Simulation summary

Within HISS, Hf_Sc in tetragonal MgSc₂Al₉ (space group No. 123) (1 in 8) is found to have a N(E) within ~0.4 eV of EF of 0.310 states/eV per atom.
Within HSE06 hybrid DFT, tetragonal Nb₂Rh₉Zn (space group No. 123) is found to have a N(E) within ~0.4 eV of EF of 0.521 states/eV per atom.